Simulation summary

We ran r2SCAN on TbAl3(BO3)4 in R32 (at 600 K) and found that its lattice thermal conductivity within one 100 nm grain (a) is 4.7 W/(m K), its lattice thermal conductivity within one 100 nm grain (b) is 4.7 W/(m K) and its lattice thermal conductivity within one 100 nm grain (c) is 4.3 W/(m K).

When MgZrO3 in R-3, rhombohedral (at 300 K) is calculated with r2SCAN, the lattice thermal conductivity within one 100 nm grain (a) is 5.3 W/(m K), the lattice thermal conductivity within one 100 nm grain (b) is 5.3 W/(m K) and the lattice thermal conductivity within one 100 nm grain (c) is 4.9 W/(m K).